1. YAuCuSi₂(100) surface (No. 119), 8.1 Å film: r²SCAN (remark: doubtful) density of states within about 0.2 eV of the Fermi level 0.395 states/eV per atom
2. MgRhNiIn (No. 216), neutral Mg vacancy, 32-atom cell, from the pure elements: r²SCAN (remark: doubtful) formation energy 2.3 eV
3. CaOCl (No. 12): HSE06+D3 electron effective mass 1.20 m_e
4. SrCu₂SiS₄(100) surface (No. 121), 15.3 Å film: HSE06 surface energy 0.4 J/m2